DFT results

One impact of a neutral 4 eV Xe atom on clean Pt(111) (incident at 45° from the normal, on a line that passes 1.40 Å from Pt at the top and 1.12 Å from Pt at the top, slab at 0 K, at the moment of the greatest force on the projectile) was studied in r2SCAN+rVV10 on r2SCAN geometries (remark: not checked against measurements; one trajectory, not a mean), where its potential energy (relative to the slab at rest and the projectile far away) equals 1.32 eV. One impact of a neutral 25 eV Ar atom on clean W(110) (incident along the normal, aimed at a point 0.1 Å from the highest W atom, on a line that passes 0.10 Å from W at the top and 1.48 Å from W 2.1 Å below the top, slab at 0 K, at the moment of the greatest force on the projectile) was studied in r2SCAN+rVV10 on r2SCAN geometries (remark: not checked against measurements; one trajectory, not a mean), where its potential energy (relative to the slab at rest and the projectile far away) equals 21.21 eV. Within DFT (r2SCAN), one impact of a neutral 25 eV Ar atom on clean Cu(111) (incident along the normal, aimed at a point 0.1 Å from the middle of the widest gap between the top atoms, on a line that passes 1.36 Å from Cu at the top and 1.47 Å from Cu at the top, slab at 0 K, at the moment of the greatest force on the projectile) (remark: not checked against measurements; one trajectory, not a mean) is found to have a potential energy (relative to the slab at rest and the projectile far away) of 13.14 eV. One impact of a neutral 25 eV H atom on Si(100)-2×1 fully covered by Cl-Si-Si-Cl dimers (incident along the normal, on a line that passes 1.91 Å from Si 1.2 Å below the top and 0.14 Å from Si 2.5 Å below the top, slab at 0 K, at the moment of the greatest force on the projectile) was studied in PBEsol on r2SCAN geometries (remark: not checked against measurements; the pseudopotentials make the closest collision's repulsion too low; one trajectory, not a mean), where its potential energy (relative to the slab at rest and the projectile far away) equals 22.91 eV. One impact of a neutral 42 eV Ar atom on (0001) face of graphite (incident along the normal, aimed at a point 0.1 Å from the highest C atom, on a line that passes 0.10 Å from C at the top and 1.36 Å from C at the top, slab at 0 K, at the moment of the greatest force on the projectile) was studied in PBEsol on r2SCAN geometries (remark: not checked against measurements; one trajectory, not a mean), where its potential energy (relative to the slab at rest and the projectile far away) equals 19.07 eV. One impact of a neutral 15 eV Ar atom on uncovered (-111) face of HfO2 in the monoclinic phase (incident along the normal, aimed at a point 0.1 Å from the highest Hf atom, on a line that passes 1.69 Å from O at the top and 0.10 Å from Hf 0.9 Å below the top, slab at 0 K, at the moment of the greatest force on the projectile) was studied in r2SCAN+rVV10 on r2SCAN geometries (remark: not checked against measurements; one trajectory, not a mean), where its potential energy (relative to the slab at rest and the projectile far away) equals 12.35 eV.